DFT results

According to TM, ZnNbF6 in Fm-3m, no. 225 has a computed band gap of 0.00 eV.

At the LAK level, PbSiGe2 in Pmm2 shows a density of states within about 0.2 eV of the Fermi energy of 0.041 states/eV per atom.

According to PBEsol, VCo5Ga6 in Immm, no. 71 has a V/N of 11.9 Å³/atom.

According to PBEsol+SOC, Fe2MnPd in Fm-3m has a computed band gap of 0.00 eV.

At the M05-2X level, MgZnS2 in Pmc2_1, no. 26 shows a computed band gap of 6.06 eV.

According to HSE06, Cd3P2O8 in P-1, no. 2 has a bulk modulus of 62 GPa.

According to HSE06, MgVO3 in Cmcm, no. 63 ((010) biaxial strain, ε = -3%) has a strong-absorption edge at α = 10 × 10⁴ cm⁻¹ of 4.334 eV, a R(589 nm) of 8.148 %, a 589 nm refractive index of 1.799, an absorption index k at 589 nm of 0.000, a 193 nm refractive index of 2.138 and an absorption index k at 193 nm of 0.002.

According to SCAN+rVV10, ZnCdS4 in P2_1/c, no. 14 has a directionally averaged hole effective mass (harmonic mean) of 0.471 m_e.

According to r2SCAN, CaTiGe2O7 in C2 (remark: doubtful) has an average electron effective mass of 2.84 m_e.

According to HSE06, Y3Pd2Mg in P4/mmm, no. 123 (same cell size and shape as Y3Pd2Al) has a computed band gap of 0.00 eV.

According to PET-MAD-S 1.6+D3(BJ) (machine-learned potential), C11H15CuCl2N2O2 in P1, no. 1 (pressure: 1 GPa) has a V/N of 9.1 Å³/atom.

At the HSE06 level, RhCu6Pt in P-6m2, no. 187 shows a formation energy of -0.06 eV per atom.

According to r²SCAN0, strontium bromide (SrBr2) in R-3m, no. 166 has a computed direct gap E_g,dir of 6.503 eV.

According to TPSS, Ca3Mg6Sb2PAs3 in P31m, no. 157 has an average electron effective mass of 0.36 m_e.

At the PET-MAD-S 1.6 (machine-learned potential) level, Ge7SiC4 in P3m1, no. 156 shows a modulus of rigidity (Hill average) of 66.63 GPa, a VRH Young's modulus of 166.0 GPa, an elastic constant C11 of 190.1 GPa, an elastic constant C12 of 49.12 GPa, an elastic constant C13 of 61.90 GPa and an elastic constant C33 of 267.7 GPa.

According to r2SCAN, LaNiO6Cl in P312 (remark: not the ground state) has a bulk modulus of 147 GPa.

At the r2SCAN level, V5CoSi2 in P-4m2 (+2.4% uniaxial strain along [110]) shows a unit-cell parameter a of 4.648 angstrom, a cell parameter along the c axis of 4.616 angstrom, a theoretical density of 6.161 g/cm³, a mean nearest-neighbour (NN) spacing of 2.380 angstrom, a distance from silicon to the closest atom in its first coordination shell of 2.573 angstrom and a longest Si bond length in the first coordination shell of 2.622 angstrom.

At the LDA level, Ti5FeZn4 in P4/mmm (on the lattice of Zr5FeZn4) shows a computed band gap of 0.00 eV.

According to LDA, Li2SnGeS4 in Cm (-0.5% biaxial strain in the (100) plane) has an average electron effective mass of 0.45 m_e.

According to DD-PBE0, SNF3 in Pnma, no. 62 has a computed band gap of 9.63 eV.

According to mBJ, CsRbI2O6 in Pm, no. 6 has a computed direct gap E_g,dir of 4.012 eV.

According to r2SCAN, AgPSe in Pnma, no. 62 ((001) biaxial strain, ε = +0.8%) has a longest P bond length in the first coordination shell of 2.401 angstrom and an out-of-plane strain normal to (001) of -0.866 %.

At the PBEsol level, GaAl2Sb3 in P3m1, no. 156 shows an average electron effective mass of 0.05 m_e.

At the PBEsol level, Cu3Au-type Pd3Sn ((111) biaxial strain, ε = +1.5%) shows a total energy per atom referenced to zero strain of 6.350 meV/atom and an average in-plane stress (tensile positive) of 4.178 GPa.